First-principles data

Compound & Space group & System & Method & Lattice constant a [Å] & Lattice constant c [Å] & Density [g/cm³] & Mean distance to the nearest neighbour [Å] & Shortest distance from N to its first shell of neighbours [Å] & Longest distance from N to its first shell of neighbours [Å] \\
\hline
trigonal WMoN2 & P3m1 & under biaxial strain of -1.5% in the (0001) plane & DFT-PBEsol & 2.862 & 6.387 & 11.28 & 1.986 & 1.981 & 2.055 \\